Calculations on sodium iron iodide (NaFeI4) (I-4) with r2SCAN+U+rVV10 yield a ⟨μ_spin(Fe)⟩ including induced moments of 5 μB.

Calculations on Y2Mg2Pd3 intermetallic (C2/m) with r²SCAN yield a density of states at the Fermi level of 0.59 per eV per atom.

Calculations on La4CBiTe (Cmcm) with r2SCAN+rVV10 yield a n(La 5d) per atom summed over filled states of 2.1, a n(La 4f) per atom summed over filled states of 0.2, a centre of gravity of the occupied La 4f states with respect to the Fermi energy of -1.72 eV, a n(C 2p) per atom summed over filled states of 3.0, a centre of gravity of the occupied C 2p states with respect to the Fermi energy of -2.15 eV and a n(Bi 6s) per atom summed over filled states of 1.6.

Calculations on ordered BaSn1.5Ge0.5 (Pmm2) with r²SCAN yield an ε2^inter(3 eV) of 10 and an ε2^inter(5 eV) of 5.9.

Calculations on Cs2PaI2Cl4 (I4/mmm) with r2SCAN+rVV10 shifted to the HSE06 gap yield a refractive index perpendicular to the c axis at 589 nm of 1.75 and a real part of the refractive index for E ∥ c at 589 nm of 1.81.

With r2SCAN+U, we obtain for Ag3Cr(PO4)2 (C2/m) a n(O 2p) per atom summed over filled states of 5.1 and an occupied O 2p band center relative to the valence band maximum of -3.88 eV.

With r²SCAN, we obtain for palladium silver silicide (Pd8AgSi2) (Immm) an unscreened Drude plasma frequency ħω_p of 4.34 eV, a plasmonic quality factor −ε1/ε2 at 633 nm of 0.49, a solar energy absorption of an opaque layer of 34 %, a visible light transmission (VLT) through a 10 nm film of 25 %, a width of the hyperbolic frequency range of 0.00 eV and a mean imaginary dielectric constant ε₂ due to interband transitions at wavelengths of 800 to 2500 nm of 46.

Calculations on barium thorium cadmium antimonide (Ba2ThCd2Sb4) (C2/m) with r2SCAN+rVV10 yield a principal component of the electric field gradient at the barium site of 0.44 ×10²¹ V/m², a quadrupole asymmetry parameter for barium of 0.75, a size of the Ba NMR quadrupolar coupling CQ of 2.53 MHz, a Ba NQR frequency ν_NQR (highest line) of 1.38 MHz, a principal component of the electric field gradient at the thorium site of 13.5 ×10²¹ V/m² and a quadrupole asymmetry parameter for thorium of 0.21.

With r2SCAN+U shifted to the HSE06 gap, we obtain for CaFe2(PO4)2 (C2/c) a refractive index n (λ → ∞) of 1.71, an optical permittivity ε_opt of 2.91, an optical constant n at 589 nm of 1.73, a long-wavelength birefringence of 0.014, a birefringence (λ = 589 nm) of 0.015 and an Abbe's number of 51.

Calculations on C4H7LiO6 (P21/c) with r²SCAN yield a r2SCAN band gap before spin-orbit correction of 3.41 eV.

With r2SCAN+rVV10, we obtain for C24H20Mn3N10O10 (P-1) a bandgap pressure coefficient αP of -97.1 meV/GPa, a calculated band gap volume deformation potential of 1.73 eV, a calculated direct-gap volume deformation potential aV of 2.37 eV, a normalized volume derivative of the magnetic moment, (V/M)(dM/dV) of -0.03 and an incompressibility K of 17.9 GPa.

Calculations on ytterbium silver fluoride (YbAgF4) (I4/mcm) with r²SCAN yield a largest sphere-integrated spin magnetic moment of 0.92 μB.

Calculations on Tl2CeAcS4 (P2/m) with r2SCAN+rVV10 yield an E_VBM − E_VBM(opposite spin) of 1.01 eV and a spin splitting between the conduction band edges of 0.38 eV.

With HSE, we obtain for bismuth copper oxide (BiCu6O8) (Fm-3m) a calculated minimum vertical gap between the valence and conduction bands of 1.10 eV.

With r²SCAN, we obtain for sodium barium americium oxide (NaBa2AmO6) (Fm-3m) a net magnetization of 0.0 μB per atom.

Calculations on LiSbP4O12 (C2/c) with r²SCAN yield a principal component of the electric field gradient at the lithium site of 0.179 ×10²¹ V/m², a quadrupole asymmetry parameter for lithium of 0.09, a size of the Li NMR quadrupolar coupling CQ of 0.173 MHz, a Li NQR frequency ν_NQR (highest line) of 0.087 MHz, a principal component of the electric field gradient at the antimony site of -7.83 ×10²¹ V/m² and a quadrupole asymmetry parameter for antimony of 0.73.